LaRbSe2 (space group R-3m) by r²SCAN+rVV10 => ρ_calc 4.70 g cm⁻³, decomposition energy (negative if stable) -143 meV atom⁻¹, cohesive energy per atom 4.69 eV atom⁻¹
ScLiO2 (space group I41/amd) by r²SCAN => ρ_calc 3.44 g cm⁻³, decomposition energy (negative if stable) -67 meV atom⁻¹, cohesive energy per atom 6.07 eV atom⁻¹
K2SnF6 (space group P-3m1) by r²SCAN => ρ_calc 3.76 g cm⁻³, decomposition energy (negative if stable) -68 meV atom⁻¹, cohesive energy per atom 4.13 eV atom⁻¹
Cr3Si-type AlNb3 by r²SCAN => ρ_calc 7.29 g cm⁻³, decomposition energy (negative if stable) 37 meV atom⁻¹, cohesive energy per atom 5.95 eV atom⁻¹, total density of states (TDOS) at EF 1.65 per eV per atom; vs observed: density = 7.272 g/cm³ (X-ray)
PtScSi (space group Pnma) by r²SCAN => ρ_calc 8.96 g cm⁻³, decomposition energy (negative if stable) -56 meV atom⁻¹, cohesive energy per atom 6.06 eV atom⁻¹, total density of states (TDOS) at EF 0.37 per eV per atom
FeAs2 (space group Pnnm) by r²SCAN => ρ_calc 7.59 g cm⁻³, decomposition energy (negative if stable) -43 meV atom⁻¹, cohesive energy per atom 3.60 eV atom⁻¹; vs observed: density = 7.4 g/cm³ (loellingite)
BeZn3Se4 (space group P-43m) by r²SCAN+rVV10 => ρ_calc 5.15 g cm⁻³, decomposition energy (negative if stable) 16 meV atom⁻¹, cohesive energy per atom 3.31 eV atom⁻¹
ThAs (space group Fm-3m) by r²SCAN+rVV10 => ρ_calc 9.48 g cm⁻³, decomposition energy (negative if stable) -220 meV atom⁻¹, cohesive energy per atom 6.31 eV atom⁻¹, total density of states (TDOS) at EF 0.64 per eV per atom